Computed values

Q: What does r2SCAN meta-GGA give for ScPd7P2 (I4/mmm)?
A: The lattice constant a is 3.971 Å and the lattice constant c is 19.50 Å.